NiAs-type SnCu in P63/mmc by HISS -> density of states within about 0.2 eV of the Fermi level 0.249 states/eV per atom, mean Fermi velocity 14.10 10⁵ m/s
RhCu8 in I4/mmm, no. 139 by r²SCAN -> density of states within about 0.2 eV of the Fermi level 0.411 states/eV per atom
Cu2Al3 in P-3m1, no. 164 by DFT-LDA -> density of states within about 0.2 eV of the Fermi level 0.242 states/eV per atom
Zr2Ir3Al2 in R-3m, no. 166 by r2SCAN+rVV10+SOC -> density of states within about 0.2 eV of the Fermi level 0.244 states/eV per atom
CuAg in P-6m2, on the lattice of PtAg by TPSS -> density of states within about 0.2 eV of the Fermi level 0.317 states/eV per atom, mean Fermi velocity 11.50 10⁵ m/s
In2AlNSb2 in P3m1, no. 156 by r2SCAN+rVV10 -> density of states within about 0.2 eV of the Fermi level 0.166 states/eV per atom
Hf3Ir2Cu in P4/mmm, no. 123 by HSE -> density of states within about 0.2 eV of the Fermi level 0.522 states/eV per atom
ZrNiSi in P4/nmm, no. 129 by r²SCAN -> density of states within about 0.2 eV of the Fermi level 0.548 states/eV per atom, Drude plasma energy (mean over directions) 3.104 eV, Drude plasma energy (in the basal plane) 3.411 eV, Drude plasma energy (along c) 2.371 eV, resistivity times mean free path, ρλ (mean over directions) 17.35 10⁻¹⁶ Ω m², resistivity times mean free path, ρλ (in the basal plane) 13.72 10⁻¹⁶ Ω m²